Calculated properties

derived from r2SCAN and from AFQMC on cohesion (with the RPA's size correction) predicts that BeWN2 (beryllium tungsten nitride) [No. 186] has an atomization energy per unit volume calculated with AFQMC of 0.723 eV/Å³.